Computed values

At the r2SCAN+rVV10 level, LiMg2InSe4 (Pmn21) shows a heat of formation of -1.24 eV atom⁻¹.

According to HSE06, the (11-20) surface of PKU-5 (Al4B6O15) (ending in O over B, from the bulk band edges) has an ionisation energy of 8.89 eV.